Calculated properties

ScWB4 (Pbam, no. 55) by DFT-HSE06 => calculated lowest direct bandgap 0.57 eV